## near-interface carbon interstitial in SiO₂/4H-SiC(1-100), in amorphous SiO₂, 5.1 Å from interface 2, coordinated by 1 O and 1 Si in charge state +2 and by 1 O and 2 Si in charge state -2
HSE results
remark: one site in one model; one charge is only metastable; includes a wider rearrangement of the stack; its depth differs with its charge; this method missed its lab check
-1/-2 trap level above the valence band edge of amorphous SiO₂: 6.98 eV
E_C − E_t (-1/-2, a-SiO₂): 0.50 eV

## interstitial O near the interface of monoclinic HfO2(001) on amorphous SiO2, 5.5 Å into the amorphous SiO2 from interface 1, bonded to 1 O at charge +2, bonded to 2 Si at charge -2
HSE results
remark: one site in one model; a metastable level; includes a wider rearrangement of the stack; the defect moves or rebonds away from this site; its depth differs with its charge; this method missed its lab check
0/-1 trap level above the valence band edge of amorphous SiO₂: 3.98 eV
E_C − E_t (0/-1, a-SiO₂): 3.49 eV